[ωB97M-V//ωB97X-D3(BJ)] gas-phase dissociation ZrCpH3⁺ (rearranged) → ZrH3⁺ + Cp (remark: not checked against measurements): ΔE of dissociation at 0 K = 4.83 eV
[ωB97M-V//ωB97X-D3(BJ)] gas-phase dissociative electron attachment e⁻ + PH2(NEtMe) → PH(NEtMe)⁻ + H (remark: not checked against measurements): thermochemical threshold at 0 K = 2.39 eV
[PBEsol on rescaled r2SCAN geometries] copper dialuminide (CuAl2) [I4/mcm, #140], free-standing (110) slab, 0.57 nm thick,, 5 atomic layers, both faces Al-terminated and cut 1.35 Å above the next Al layer, with 4.9 Cl atoms/nm² adsorbed in an ordered layer on the top face (remark: this method missed its lab check on elements' work functions): work function Φ averaged over both faces = 4.44 eV
[transition-state theory on r2SCAN+rVV10] clean platinum (111) surface, reaction Hf(NMe2)4 → C8H23HfN4* + H* (by C-H scission; Hf(NMe2)4 = tetrakis(dimethylamido)hafnium) at a full inhibitor layer of 3-hexyne (bound by hexyne → C6H9* + ½ H2; 3.0 per nm²), less one molecule per cell,, 1.67 nm² cell, gas at 10 Pa (remark: not checked against measurements; assumes that the H is carried off; with estimated vibrations): log10 of the net turnover frequency in s⁻¹ at 150 °C, neglecting competing reactions = 2.1, log10 of the net turnover frequency in s⁻¹ at 250 °C, neglecting competing reactions = 0.5, log10 of the net turnover frequency in s⁻¹ at 350 °C, neglecting competing reactions = -0.5